{"formula": "C", "sg": "Fd-3m, No. 227", "case": "La at a substitutional site, charge +1", "xc": "PBEsol", "remark": "from a small supercell, whose images affect the defect strongly", "shortest La–C interatomic distance [Å]": 1.90, "spring constant for stretching between lanthanum and the closest carbon atom [eV/Å²]": 23.9, "distance from La to each of its 2nd to 4th closest C neighbours [Å]": 2.04, "La–C stretching force constant for the 2nd to 4th nearest C atoms [eV/Å²]": 21.8}